Calculated properties

We ran DFT-HSE06 on CaAu2GeS4 [I222] and found that its frequency of the lowest Γ-point optical mode (negative values denote imaginary frequencies) is 40.56 cm-1.